At the HSE06 level, ordered Si0.75Ge0.25O2 [P1] shows a calculated density of 2.508 g/cm3, a lattice parameter a of 5.046 Å, a cell length b of 5.112 Å, a c of 8.403 Å and an average bond length from Si to its 4 closest atoms of 1.612 Å. At the r²SCAN level, BaSrAu2 [P4/mmm] shows a calculated density of 8.662 g/cm3, a nearest-neighbor distance averaged over all atoms of 3.340 Å, a lattice parameter a of 3.912 Å, a c of 7.751 Å and a mean distance between the strontium site and the 8 closest atoms of 3.301 Å. At the r²SCAN level, LaRb3Br6 [R-3] shows a calculated density of 3.290 g/cm3, a nearest-neighbor distance averaged over all atoms of 3.093 Å, a lattice parameter a of 8.657 Å, a c of 20.41 Å and a mean distance between the lanthanum site and the 6 closest atoms of 2.948 Å. At the r²SCAN level, Hf2CAs [P63/mmc] shows a calculated density of 11.63 g/cm3, a nearest-neighbor distance averaged over all atoms of 2.435 Å, a lattice parameter a of 3.450 Å, a c of 12.29 Å and a mean distance between the hafnium site and the 3 closest atoms of 2.343 Å. At the r²SCAN level, InCdAsS [R3m] shows a calculated density of 5.126 g/cm3, a nearest-neighbor distance averaged over all atoms of 2.574 Å, a lattice parameter a of 4.252 Å, a c of 20.74 Å and a mean distance between the indium site and the 4 closest atoms of 2.587 Å. At the r²SCAN level, ScSi2TaO8 [I-4m2] shows a calculated density of 5.481 g/cm3, a nearest-neighbor distance averaged over all atoms of 1.696 Å, a lattice parameter a of 6.485 Å, a c of 5.908 Å and a mean distance between the scandium site and the 8 closest atoms of 2.195 Å. According to r²SCAN, Hg3S2Se [P-4m2] has a calculated density of 7.585 g/cm3, a nearest-neighbor distance averaged over all atoms of 2.596 Å, a lattice parameter a of 4.256 Å, a c of 18.00 Å and a mean distance between the mercury site and the 4 closest atoms of 2.604 Å. According to r²SCAN, CrAuSe2 [R3m] has a calculated density of 8.057 g/cm3, a nearest-neighbor distance averaged over all atoms of 2.490 Å, a lattice parameter a of 3.739 Å, a c of 20.78 Å and a mean distance between the gold site and the 5 closest atoms of 2.805 Å.